DFT results

DFT (r2SCAN) gives La₃NiAl₄ (Pmmn) an electron occupation of the 5d subshell per lanthanum atom of 2.2, a La 5d-band center vs. EF (occupied states) of -1.91 eV, an electron occupation of the 4f subshell per lanthanum atom of 0.2, a La 4f-band center vs. EF (occupied states) of -1.34 eV, an electron occupation of the 3d subshell per nickel atom of 8.8 and a Ni 3d-band center vs. EF (occupied states) of -2.16 eV.